Calculated properties

According to MACE-MPA-0 (machine-learned potential), cubic Ca3GeS (space group No. 221) has an average volume per atom of 29 Å^3/atom. At the DFT-LDA level, Pb2GeSi (space group C222) shows an electronic density of states near the Fermi level (within about 0.2 eV) of 0.484 states/eV per atom and an average electron speed at the Fermi level of 10.49 10⁵ m/s. At the DFT (PBE) level, orthorhombic ordered Mg0.375Zn0.625O (space group No. 44) (+1.5% biaxial strain in the (010) plane) shows a maximum first-shell O–neighbour separation r_max of 2.068 Å and an out-of-plane strain ε_⊥ for the (010) orientation of -1.477 %. According to DFT (PBEsol), cubic Ba2BiTaS6 (space group No. 225) has an electron effective mass of 0.59 m0. According to MACE-MPA-0 (machine-learned potential), monoclinic PtPdSi2 (space group No. 9) has a G_H of 64.10 GPa and a VRH Young's modulus of 170.4 GPa. At the DFT (PBE) level, rhombohedral CdPbSSe (space group No. 160) shows a hole conductivity effective mass (directional harmonic mean) of 0.478 m0. At the GW (G0W0@PBE) level, tetragonal NaBiSn2O6 (space group No. 99) shows a calculated band gap of 2.6 eV. At the PBE+D3(BJ) level, hexagonal ordered In0.5Ga0.5S (space group No. 186) (on the lattice of InGaSe2) shows a bulk modulus B of 11 GPa. At the MACE-MPA-0 (machine-learned potential) level, CdPbO2 (space group P21/m) (remark: doubtful: it relaxed to a cell whose proportions differ from the given one's by over 8%) shows an average volume per atom of 21 Å^3/atom. According to vdW-DF-cx, monoclinic ordered TiGe0.5Si1.5 (space group No. 5) (-1.5% biaxial strain in the (001) plane) has an electronic density of states near the Fermi level (within about 0.2 eV) of 0.366 states/eV per atom. At the HSEsol level, YTlO3 (space group R32) shows a calculated band gap of 2.1 eV. At the PBE+D3(BJ) level, antifluorite Li2Se (space group No. 225) shows a calculated band gap of 3.2 eV.